Computed values

crystal  symmetry  functional  remark  ΔH_mix relative to HfTiO4 (P2/c) and HfSiO4 (P2/c) [meV atom⁻¹]
Hf2TiSiO8  P2  PBE  doubtful: it includes the strain energy of another functional's geometry  -5.065